{"formula": "Cl/Si(111), coverage 5.2 Cl nm⁻², adsorbed on the clean 2×2 adatom/rest-atom reconstruction", "case": "1.53 nm² cell", "xc": "HSE06//r2SCAN+rVV10", "remark": "a rebuilt layer, which a real surface needn't reach; r2SCAN+rVV10 missed its lab check on level shifts", "change in the vacuum level from the unmodified surface, with potentials aligned deep in the slab [eV]": 0.78}
{"formula": "substitutional W on the Sc sublattice at the Σ11 (113)[1-10] symmetric tilt boundary in L12 Al₃Sc", "case": "0.9 solute atoms per nm²", "xc": "r²SCAN", "minimum W–Al separation [angstrom]": 2.66, "minimum W–Sc separation [angstrom]": 2.93, "Bader charge of the W solute [e]": -2.87, "expansion normal to the boundary relative to the clean boundary [angstrom]": -0.04}
{"formula": "SiO₂ (amorphous) on MoS₂ (monolayer)", "case": "O atom (bonded to 2 Si at 1.61 Å with an angle of 137°; 5.3 Å from the defect's centre; 6.5 Å into the amorphous SiO2 from the interface) at an O vacancy (charge 0; 1.8 Å into the amorphous SiO2 from the interface) in a stack", "xc": "PBEsol ΔSCF on HSE06+D3(BJ) geometries", "remark": "atoms' shifts narrowly missed their lab check; one small model of the interface", "O 1s binding energy shift with respect to the same atom without the defect [eV]": -0.09, "contribution of initial-state effects to the oxygen 1s XPS shift compared with the same atom without the defect [eV]": -0.07, "screening part of the defect-induced O 1s core-level shift (same atom, with vs. without the defect) [eV]": -0.02}
{"formula": "N₂ on clean hexagonal La₂O₃(0001)", "case": "coverage 0.83 per nm², intact", "xc": "r2SCAN+rVV10", "net charge of the adsorbed species by Bader partitioning [e]": -0.01, "adsorption-induced change in vacuum level, ΔE_vac [eV]": -0.06}
{"formula": "In monomer on Ag(111)", "xc": "RPBE", "remark": "the same calculation in r2SCAN+rVV10 missed its lab check on barriers", "adatom migration barrier for hopping in the most favourable direction [eV]": 0.020}
{"formula": "planar-constrained hexagonal h-GaN with 33.3% of the cations replaced by Gd", "case": "clamped to the wurtzite phase's (0001) plane at 0% biaxial strain, one quasi-random Ga32Gd16N48 cell", "xc": "r2SCAN+rVV10", "remark": "the same calculation in HSE06 missed its lab check; 4f levels left out", "computed electronic band gap (counting any defect levels) [eV]": 1.6}
{"formula": "bare (110) surface of NiAl", "case": "ordered monolayer of the thiol C6H6S (R-SH → RS* + ½ H2, R = phenyl)", "xc": "optB88-vdW on rev-vdW-DF2 geometries", "remark": "not checked against measurements; a small difference, which magnifies errors", "energy change per molecule added on taking the packing density from 3.46 to 4.33 per nm² (negative if energy is released) [eV]": -1.4}
{"formula": "periclase (magnesium oxide)", "case": "Va_O-N_O pair, charge 0, spin 1/2, about C2v symmetry, nucleus: Mg with 1 N at 2.04 Å and 4 O at 2.04 to 2.13 Å, 3.14 Å from the atom with the most spin, mean of 2 alike", "xc": "HSE06", "²⁵Mg quadrupolar coupling constant C_Q [MHz]": -12.6, "nuclear quadrupole coupling asymmetry η": 0.45, "local spin population from Voronoi analysis [electrons]": 0.095, "l = 0 projected spin population in the atom's PAW sphere [electrons]": 0.001, "p-projected spin magnetization within the atom's PAW sphere [electrons]": 0.004, "d-projected spin magnetization within the atom's PAW sphere [electrons]": 0.003}
{"formula": "bond scission in adsorbed SiCl₂CH₃ yielding SiClCH₃* + Cl* on the Ni/Si termination of NiSi(010) (Miller indices for b < a < c)", "xc": "harmonic transition-state theory on rev-vdW-DF2", "remark": "this method missed its lab check on barriers", "log₁₀ of the forward rate constant k_f (s⁻¹) at 200 °C": 9.2, "log₁₀ of the forward rate constant k_f (s⁻¹) at 300 °C": 9.8, "log₁₀ of the forward rate constant k_f (s⁻¹) at 400 °C": 10.2, "log10 k_b (s⁻¹ per site, unit coverages) at 300 °C": 4.5}
{"formula": "clean m-HfO₂(001)", "case": "W atom (bonded to 6 F, and to O of the surface) of intact adsorbed WF6, coverage 0.95 per nm²", "xc": "r2SCAN+rVV10", "remark": "the surface is metastable, as it has a lower form; at best metastable, as a reacted form is lower; a bond of the surface opens", "minimum W–F bond length [angstrom]": 1.82, "longest W-F bond distance [angstrom]": 2.15, "adsorbate–surface W–O bond length [angstrom]": 1.72, "height along the surface normal, measured from the adsorbate-free slab's topmost heavy atom [angstrom]": 1.4}
{"formula": "O_i point defect near the interface of a-Al₂O₃ on a-InGaZnO₄", "case": "1.5 Å into the amorphous InGaZnO4 from interface 2, bonded to 1 In + 2 O at charge +2, bonded to 1 Al + 1 Ga + 1 In + 1 Zn at charge -2", "xc": "r²SCAN", "remark": "one site in one model; its depth differs with its charge; the same calculation in HSE06 missed its lab check", "effective correlation energy U for defect charge q = 0 [eV]": 0.06}
{"formula": "near-interface Ga vacancy in a pseudomorphic Al₀.₂₅Ga₀.₇₅N/GaN(0001) heterostructure", "case": "6.2 Å into the GaN from interface 1, the Ga face, (0001), of GaN against Al0.25Ga0.75N, at a site bonded to 4 N, Fermi level at the VBM of GaN, against α-Ga", "xc": "HISS", "remark": "one site in one model; the defect moves or rebonds away from this site; a hybrid's energy for a metal is a doubtful reference; not checked against measurements", "E^f (q = +4) [eV]": 4.32, "E^f (q = +3) [eV]": 5.01, "E^f (q = +2) [eV]": 6.37}